Computed values

crystal  space group  functional  result
IrNb3S6  P6_322  r²SCAN  resistivity–mean free path product along the worst axis 69.8 ×10⁻¹⁶ Ω m²
CuRu2O6  C2  r2SCAN+U  resistivity–mean free path product along the worst axis 203 ×10⁻¹⁶ Ω m²; spin polarisation of the current 1 %
Ga2GeLa5  I4/mcm  r²SCAN  resistivity–mean free path product along the worst axis 41.4 ×10⁻¹⁶ Ω m²; spin polarisation of the current -10 %
Ir3La8Rh2  C2/m  r²SCAN  resistivity–mean free path product along the worst axis 34.8 ×10⁻¹⁶ Ω m²
LaY3  Cmmm  r²SCAN  resistivity–mean free path product along the worst axis 20.5 ×10⁻¹⁶ Ω m²
Al3Ga2Sc  C2/c  r²SCAN  resistivity–mean free path product along the worst axis 14.5 ×10⁻¹⁶ Ω m²
FeRu5Al6  Immm  r²SCAN  resistivity–mean free path product along the worst axis 24.9 ×10⁻¹⁶ Ω m²
CuPd8Y3  R3m  r²SCAN  resistivity–mean free path product along the worst axis 20.6 ×10⁻¹⁶ Ω m²
ordered Ca4Sb2.5P0.5  I-4  r2SCAN+rVV10  resistivity–mean free path product along the worst axis 44.3 ×10⁻¹⁶ Ω m²
CrLiN2  Pna2_1  r²SCAN  resistivity–mean free path product along the worst axis 57.1 ×10⁻¹⁶ Ω m²; spin polarisation of the current 100 %
Cu2IrMg8  C2/m  r²SCAN  resistivity–mean free path product along the worst axis 18.1 ×10⁻¹⁶ Ω m²
CoNi6Pd  P4/mmm  r²SCAN  resistivity–mean free path product along the worst axis 8.02 ×10⁻¹⁶ Ω m²; spin polarisation of the current 48 %